Computed values

H-MoTe$_{2}$ (one layer) on a polar CuBiP$_{2}$S$_{6}$ monolayer substrate, √3×√3 on 1×1 cells, rotated by 30°, the polar layer strained to fit, the polar layer's dipole towards H-MoTe2, which lies on its side with the Cu; rev-vdW-DF2 (remark: not checked against measurements); valence band offset (H-MoTe2's edge minus the polar layer's) 0.854 eV; valence band edge of H-MoTe2 relative to the vacuum below the polar layer -5.440 eV; conduction band offset (H-MoTe2's edge minus the polar layer's) -0.024 eV; conduction band edge of H-MoTe2 relative to the vacuum below the polar layer -4.290 eV
WSe$_{2}$ monolayer on a polar single-layer CuBiP$_{2}$Se$_{6}$ substrate, (2×2) on (1×1), polar sheet strained to be commensurate, its out-of-plane polarisation away from the WSe$_{2}$ stacked on its non-Cu side; optB86b-vdW (remark: not checked against measurements); ΔE$_{v}$ (WSe$_{2}$ edge minus polar-layer edge) 0.666 eV; valence-band maximum (VBM) energy of WSe$_{2}$ aligned to the vacuum beneath the polar layer -4.977 eV
monolayer boron phosphide on a polar monolayer of α-In2Se3-type Ga2Se3, 2×2 on √3×√3 cells, rotated by 30°, the polar layer strained to fit, the polar layer's dipole towards boron phosphide, which lies on its fourfold side; rev-vdW-DF2 (remark: not checked against measurements); valence band offset (boron phosphide's edge minus the polar layer's) -0.613 eV; valence band edge of boron phosphide relative to the vacuum below the polar layer -6.561 eV; conduction band offset (boron phosphide's edge minus the polar layer's) -0.665 eV; conduction band edge of boron phosphide relative to the vacuum below the polar layer -5.658 eV